Calculated properties

Crystal; Space group; Case; Theory; Result
monoclinic RbScCr2O8; C2/m; neutral Sc-on-Cr antisite defect (Sc_Cr), 36-atom cell; PBEsol+U; "net spin moment of the cell 1 μB; largest spin moment on one atom 0.476 μB"
tetragonal Mg5Rh4Pt; P4/mmm; (110)-oriented surface, 6.6 Å film; HSE06; work function 4.38 eV